Calculated properties

| Formula | Case | Method | Remark | Transition-state energy (relative to the separated reactants) [eV] |
|---|---|---|---|---|
| amorphous Al2O3 with 7.2 OH/nm² | reaction [C6H5O]* + MoO2Cl2 → Cl* + [C6H5O]MoO2Cl at a full inhibitor layer of phenol (bound by phenol + OH* → C6H5O* + H2O; 3.6 per nm²), less one molecule per cell,, in-plane cell area 1.11 nm² | optB88-vdW//r²SCAN+rVV10 | not checked against measurements; one patch of a glass that a learned potential made; the slab has a lower form; the top may be a constrained point on the way into the layer | -0.17 |